DFT results

Within rev-vdW-DF2, cod adsorbed on Al/Cu-terminated η2-CuAl(001) (axes b < c < a) (cod: 1,5-cyclooctadiene) is found to have a nearest-neighbour C_ads–Al_surf distance of 2.04 Å and a max. C-C bond length (adsorbate) of 1.55 Å.
The band of the antisymmetric Ga-N stretch of NH bonded to three Ga (2 modes per cell) at the reacting site after the step H2O(g) → OH* + H* (at two bonded surface atoms (bare Ga and bare N)) on clean GaN(10-10) (cell area 1.3 nm²) was studied in r²SCAN+rVV10 (remark: not checked against measurements; the product may have lower forms; less sure, as it couples to atoms that were held), where its per-cell infrared absorption intensity for light polarized normal to the surface equals 0.6 km/mol.
Within hybrid DFT (HSE06), a Lu–Ti defect pair (LuHf–TiHf) in baddeleyite-type HfO2 (ground-state structure at each charge state q) (remark: not checked against measurements) is found to have an E_f(strained) − E_f(unstrained) for q = -1 at EF = E_VBM, hydrostatic ΔV/V0 = -1.5% of 24 meV, an E_f(strained) − E_f(unstrained) for q = -1 at EF = E_VBM, hydrostatic ΔV/V0 = +1.5% of -17 meV, a ΔE_form (-2% biaxial strain, (001) plane, q = -1, EF at VBM) of 15 meV, a ΔE_form (+2% biaxial strain, (001) plane, q = -1, EF at VBM) of -25 meV, a change in defect formation energy at -1% strain under uniaxial stress along [100], charge state -1, Fermi level at the VBM of 39 meV and a change in defect formation energy at +1% strain under uniaxial stress along [100], charge state -1, Fermi level at the VBM of -38 meV.
An N atom (in C4H13N2Si; bonded to 2 C and Si, and to Ti of the surface) of the adsorbed product of the step SiH(NMe2)3 → SiH(NMe2)2* + NMe2* on bare TiN(100) (coverage 0.86 per nm²) was studied in r²SCAN on r²SCAN+rVV10 geometries (remark: the program warned about the relaxation's electronic state; the product may have lower forms), where its Bader charge on N in the ground state equals -1.42 e.